Simulation summary

PtMnGe(11-20) surface (space group P-6m2), t_film = 10.6 Å
functional: MS-B86bl
work function: 4.5 eV

Au9Ti(010) surface (space group C2/m), t_film = 4.0 Å
functional: DFT (PBEsol)
work function: 5.0 eV

PdTi5(110) surface (space group P4/mmm), t_film = 4.1 Å
functional: r²SCAN+rVV10
work function: 4.0 eV

Y5Ru4Ni (space group P4/mmm), (110) surface, 4.8 Å film
functional: DFT (PBEsol)
work function: 3.1 eV